DFT results

Q: What does DFT-r2SCAN give for the (112) surface plane of CaLaAlHfO6 in Pc?
A: The surface energy γ is 1.45 J m-2.

Task: estimate the r²SCAN+rVV10 result for the (112) surface plane of Sr8Sb5Br in I-4 (remark: may be polar).
Answer: surface energy γ 0.71 J m-2

Task: estimate the r²SCAN+U result for the (10-2) surface plane of Y2Be2MnSi2O10 in P21/c.
Answer: surface energy γ 1.41 J m-2

Task: estimate the r²SCAN+rVV10 result for the (10-17) surface plane of Pb2BiTe4 in R-3m.
Answer: surface energy γ 0.32 J m-2

Task: estimate the r²SCAN+U result for the (100) surface plane of TiVO4(OH) in P21/c.
Answer: surface energy γ 0.43 J m-2

Task: estimate the r²SCAN+rVV10 result for the (100) surface plane of GeSeS in I212121.
Answer: surface energy γ 0.51 J m-2

Q: What does DFT-r2SCAN give for the (011) surface of MgSiO3 in P-1?
A: The surface energy γ is 0.72 J m-2.

Task: estimate the DFT-r2SCAN result for the (0001) surface plane of Zr6In4C3H2 in P3m1.
Answer: surface energy γ 0.41 J m-2

Task: estimate the DFT-r2SCAN result for the (001) surface of Mg2VO3 in Immm.
Answer: surface energy γ 1.19 J m-2

Q: What does r²SCAN+rVV10 give for the (101) surface plane of Sn9Te10 in P4/mmm (remark: perhaps lowered by a distortion)?
A: The surface energy γ is 0.33 J m-2.

Task: estimate the DFT-r2SCAN result for the (011) surface plane of AlHfF7 in Pnma.
Answer: surface energy γ 0.83 J m-2

Task: estimate the r²SCAN+U+rVV10 result for the (11-23) surface plane of KCoO2 in R-3m (NM calculation).
Answer: surface energy γ 1.20 J m-2

Q: What does DFT-r2SCAN give for the (201) surface plane of Zn4GeS6 in Cc?
A: The surface energy γ is 0.35 J m-2.

Q: What does DFT-r2SCAN give for the (02-21) surface of Li12BiNb3O16 in R3m?
A: The surface energy γ is 0.69 J m-2.

Task: estimate the DFT-r2SCAN result for the (110) surface of Sr10Ca2Ga4Al10O32Te in I-4 (remark: may be polar).
Answer: surface energy γ 1.12 J m-2

Q: What does r²SCAN+rVV10 give for the (310) surface plane of cubic SrNbO3?
A: The surface energy γ is 1.59 J m-2.